DFT results

trigonal La$_{2}$O$_{2}$S(01$\bar{1}$1) covered by trigonal PtSe$_{2}$(0001)
functional: r2SCAN+rVV10 with HSE06 band edges
remark: this method failed a lab check: a barrier's change between two metals on one substrate
n-SBH: 2.82 eV
p-SBH: 1.26 eV

CuAu(101) bonded to AlF$_{3}$(01$\bar{1}$2)
functional: r2SCAN+rVV10 with HSE06 band edges
n-SBH: 2.48 eV

Ta(110) on TiSi2(111) (C49 structure)
functional: r2SCAN+rVV10
interfacial separation: 1.53 Å

SrSnO3/KTa0.25Nb0.75O3 on KTaO3(001)
functional: a dielectric-dependent hybrid+SOC
remark: this method failed a lab check: barrier for electrons
band offset CBM(second layer) − CBM(first layer): -0.889 eV